Q: What does rev-vdW-DF2 give for a neutral Ge vacancy (next to 3 Se and 3 Te) in SnGe2SeTe2 [P3m1] (24-atom cell, from the pure elements)?
A: The E_form is 0.72 eV.

Task: estimate the PBE+D3(BJ) result for a 2D sheet of Bi₂InSbTe₃Se₃.
Answer: E_vac − E_CBM 4.73 eV

Task: estimate the r²SCAN+rVV10 result for a sheet of MoSeTe [Pmn21] (2 layers).
Answer: density of states within about 0.2 eV of the Fermi energy 0.251 states/eV per atom

Q: What does DFT-LDA give for the (112̄0) FeMnSSe surface [R3m] (7.0 Å film) (remark: doubtful)?
A: The WF is 4.91 eV.

Task: estimate the DFT (PBEsol) result for the (010) GaAlN₂ surface [Pmc2₁] (16.3 Å film).
Answer: ionization potential (IP) 5.90 eV

Q: What does DFT (PBEsol) give for 2H-silver (remark: doubtful)?
A: The density of states within about 0.4 eV of the Fermi energy is 0.283 states/eV per atom.

Q: What does r2SCAN meta-GGA give for the (010) HfNb₂TiC₄ surface [C2/m] (7.9 Å film) (remark: doubtful: it includes the strain energy of another functional's geometry)?
A: The E_surf is 3.47 J m⁻².

Task: estimate the PBE+D3(BJ) result for Bi₂In₂As₃Br₃ [Cm].
Answer: mean interlayer distance 9.809 angstrom